Calculated properties

[RPBE//r2SCAN+rVV10] Si(111) with a full layer of H, one on each top Si atom, etch step (*Si)Ge(OH)3 + HF(g) + H2O(g) → *SiH + GeF(OH)3(g) + H2O(g) (HF breaking the last Ge-Si back bond, with H2O as the proton's relay), in-plane supercell area: 1.15 nm2 (remark: r2SCAN+rVV10 missed its lab check on barriers): reaction barrier with respect to the adsorbed reactant = 2.68 eV, transition-state energy vs. reactants at infinite separation = 2.04 eV, backward barrier from the adsorbed product state = 2.45 eV
[rev-vdW-DF2//r2SCAN+rVV10] amorphous Al2O3 with 7.2×10¹⁴ OH/cm², reaction InMe3 → InMe2* + Me* (InMe3 = trimethylindium), 1.11 nm² periodic slab model (remark: r2SCAN+rVV10 missed its lab check on barriers; includes a surface proton's move; one patch of a glass that a learned potential made; the slab has a lower form): energy barrier with respect to the adsorbed state = 0.33 eV
[HSE06-D3(BJ)//r2SCAN+rVV10] amorphous SiO2 with a surface OH concentration of 4.1 × 10¹⁴ cm⁻², etch step (*O)3SiCl + Cl2(g) → (*O)2SiCl2 + *OCl (Cl2 breaking the Si-O back bond), reaction site: Si, initial bonds to O: 1.61, 1.63 and 1.64 Å, to Cl: 2.01 Å, bond broken: 1.64 Å, cell area: 1.45 nm² (remark: r2SCAN+rVV10 missed its lab check on barriers; a lower path may exist; one patch of a glass that a learned potential made; one site of one small amorphous model; the surface is metastable, as it has a lower form): reaction barrier measured from the adsorbed initial state = 3.19 eV, relative TS energy (separated reactants = 0) = 2.70 eV, activation energy of the reverse reaction = 2.38 eV, effective barrier (largest energy rise from an earlier to a later state along the pathway) = 3.19 eV
[HSE06-D3(BJ)//r2SCAN+rVV10] hydroxylated β-Ga2O3(010) surface (5.8 terminal OH nm⁻², 5.8 bridging OH nm⁻²), reaction OH* + EtSH → SEt* + H2O (surface group's replacement), 1.37 nm² simulation cell (remark: not checked against measurements): activation energy with respect to the adsorbed reactant = 0.38 eV, saddle-point energy relative to the separated reactants = -0.37 eV, backward barrier from the adsorbed products = 0.47 eV, maximum uphill energy along the full pathway through desorption, from any state to any later one = 0.50 eV
[RPBE//r2SCAN+rVV10] clean Si(001)-2×1, reaction H2O(g) → OH* + H* (dissociative adsorption; OH goes to the Si atom and H to the Ge atom) at the two atoms of one dimer (bare Si and bare Ge), 2.36 nm² cell (remark: r2SCAN+rVV10 missed its lab check on barriers): activation energy with respect to the adsorbed reactant = 0.61 eV, saddle-point energy relative to the separated reactants = 0.17 eV, reverse reaction barrier = 1.76 eV
[rev-vdW-DF2//r2SCAN+rVV10] clean a-HfO2, etch step Cl2(g) → Cl (on 1 Hf and 1 O) + Cl (on 1 Hf) (Cl2 breaking its Cl-Cl bond), in-plane supercell area: 1.19 nm2 (remark: not checked against measurements; one patch of a glass that a learned potential made): reaction barrier with respect to the adsorbed reactant = 0.09 eV, transition-state energy vs. reactants at infinite separation = -0.64 eV, E_a,rev = 0.58 eV
[r2SCAN+rVV10] fluorinated monoclinic ZrO2(-111), with 18.0 F per nm², etch step *ZrF5 + HF(g) → *ZrF5-F + H (on 1 O) (HF splitting its H-F bond), 1.33 nm² cell (remark: not checked against measurements; a lower path may exist; a surface atom is also pulled from its site; the surface is metastable, as it has a lower form): reaction barrier measured from the adsorbed initial state = 1.57 eV, relative TS energy (separated reactants = 0) = 0.78 eV, activation energy of the reverse reaction = 0.24 eV
[r2SCAN+rVV10] bare Mo(110) surface, reaction [C5H7O2]* + MoCl5 → Cl* + [C5H7O2]MoCl4* at a full inhibitor layer of acetylacetone (enol) (bound by Hacac → C5H7O2* + ½ H2; 3.3 per nm²), 1.54 nm² periodic slab model (remark: not checked against measurements; from a constrained structure, not a true saddle; the adsorbed precursor is ionized, so this holds only at about one per cell): energy barrier with respect to the adsorbed state = 1.28 eV